Simulation summary

cubic Sr-Cd compound SrCd in Pm3̄m, cubic ([001]–[110] shear strain: +3.38%) was studied in SevenNet-0 (machine-learned potential), where its energy relative to the unstrained structure equals 1.367 meV atom⁻¹ and its shearing stress equals 0.383 GPa. Zn2STe in P-4m2 (+2.4% biaxial strain in the (001) plane) was studied in Stillinger-Weber (force field), where its energy relative to the unstrained structure equals 10.17 meV atom⁻¹ and its average in-plane stress (tensile positive) equals 2.653 GPa. inverse perovskite BaLiF₃ (uniaxial strain ε = +1% along [001]) was studied in PET-OMat-S (machine-learned potential), where its energy relative to the unstrained structure equals 0.371 meV atom⁻¹ and its σ (uniaxial, tension positive) equals 0.893 GPa. Within PET-OMat-S+D3(BJ) (machine-learned potential), delafossite CuGaO2 in R-3m (+1.2% uniaxial strain along [0001]) is found to have an energy relative to the unstrained structure of 2.057 meV atom⁻¹ and a σ (uniaxial, tension positive) of 4.895 GPa. Within PET-MAD-S 1.6 (machine-learned potential), BeTe in F-43m (+1.2% biaxial strain in the (110) plane) is found to have an energy relative to the unstrained structure of 2.565 meV atom⁻¹ and an average in-plane stress (tensile positive) of 1.480 GPa. antifluorite Na₂Se in Fm3̄m, cubic (uniaxial strain ε = +1.5% along [001]) was studied in LDA, where its energy relative to the unstrained structure equals 0.550 meV atom⁻¹ and its σ (uniaxial, tension positive) equals 0.630 GPa. tetragonal B₂AsSb in P4̄m2, tetragonal ((001) in-plane biaxial strain of -2.25%) was studied in LDA, where its energy relative to the unstrained structure equals 13.92 meV atom⁻¹ and its average in-plane stress (tensile positive) equals -6.539 GPa. tetragonal ordered In₀.₅Ga₀.₅N in P4̄m2, tetragonal (uniaxial strain ε = -2.4% along [001]) was studied in SevenNet-0 (machine-learned potential), where its energy relative to the unstrained structure equals 2.723 meV atom⁻¹ and its σ (uniaxial, tension positive) equals -2.500 GPa. Within LDA, tetragonal zirconium oxide ZrO₂ in P4₂/nmc, tetragonal (uniaxial strain ε = +2% along [110]) is found to have an energy relative to the unstrained structure of 6.096 meV atom⁻¹ and a σ (uniaxial, tension positive) of 8.979 GPa. Within PET-OMat-S (machine-learned potential), fcc VH₂ ((001) in-plane biaxial strain of -1.5%) is found to have an energy relative to the unstrained structure of 2.278 meV atom⁻¹ and an average in-plane stress (tensile positive) of -3.960 GPa. Within Tersoff (force field), zinc-blende Si₀.₅Ge₀.₅ in F4̄3m, cubic ((001) in-plane biaxial strain of -1.6%) is found to have an energy relative to the unstrained structure of 5.330 meV atom⁻¹ and an average in-plane stress (tensile positive) of -2.544 GPa. rutile GeO₂ ((001) in-plane biaxial strain of +1%) was studied in r²SCAN, where its energy relative to the unstrained structure equals 2.135 meV atom⁻¹ and its average in-plane stress (tensile positive) equals 4.051 GPa. GaAlN2 in P3m1 (+1% biaxial strain in the (11-20) plane) was studied in SevenNet-0 (machine-learned potential), where its energy relative to the unstrained structure equals 2.404 meV atom⁻¹ and its average in-plane stress (tensile positive) equals 3.443 GPa. Within Vashishta (force field), zinc-blende SiC (under uniaxial strain of +4.5% in the [111] direction, other dimensions fixed) is found to have an energy relative to the unstrained structure of 24.85 meV atom⁻¹ and a σ (uniaxial, tension positive) of 16.97 GPa. wurtzite AlN ((0001) in-plane biaxial strain of +2.4%) was studied in WC, where its energy relative to the unstrained structure equals 16.07 meV atom⁻¹ and its average in-plane stress (tensile positive) equals 9.769 GPa. Within PET-OMAD-S (machine-learned potential), zinc-blende GaP (+2.4% biaxial (001) strain at constant perpendicular cell length) is found to have an energy relative to the unstrained structure of 12.10 meV atom⁻¹ and an average in-plane stress (tensile positive) of 3.836 GPa. rock-salt PbSe (uniaxial strain ε = +3% along [001]) was studied in GGA-PBEsol, where its energy relative to the unstrained structure equals 9.425 meV atom⁻¹ and its σ (uniaxial, tension positive) equals 3.386 GPa. C in R-3m (-4.5% biaxial strain in the (0001) plane, other dimensions held) was studied in optB88-vdW, where its energy relative to the unstrained structure equals 152.7 meV atom⁻¹ and its average in-plane stress (tensile positive) equals -66.70 GPa. Within CHGNet 0.3.0 (machine-learned potential), CoPtO₂ delafossite ((0001) in-plane biaxial strain of +4.5%) is found to have an energy relative to the unstrained structure of 24.50 meV atom⁻¹ and an average in-plane stress (tensile positive) of 5.908 GPa. tetragonal Hf-Pd compound Hf₂Pd in I4/mmm, tetragonal (+1% biaxial (001) strain at constant perpendicular cell length) was studied in SevenNet-0 (machine-learned potential), where its energy relative to the unstrained structure equals 3.615 meV atom⁻¹ and its average in-plane stress (tensile positive) equals 2.886 GPa. Within EAM (force field), face-centered cubic Pt ((001) in-plane biaxial strain of -3%) is found to have an energy relative to the unstrained structure of 9.528 meV atom⁻¹ and an average in-plane stress (tensile positive) of -3.754 GPa. Within r²SCAN, fluorite-type Ga₂Pt ((110) in-plane biaxial strain of +2%) (remark: doubtful) is found to have an energy relative to the unstrained structure of 4.027 meV atom⁻¹. marcasite FeS₂ in Pnnm, orthorhombic (under uniaxial strain of +3% in the [001] direction, other dimensions fixed) was studied in LDA, where its energy relative to the unstrained structure equals 12.52 meV atom⁻¹ and its σ (uniaxial, tension positive) equals 10.11 GPa. Within LDA, Nowotny–Juza ZnLiAs ((001) in-plane biaxial strain of -2%) is found to have an energy relative to the unstrained structure of 5.728 meV atom⁻¹ and an average in-plane stress (tensile positive) of -2.833 GPa.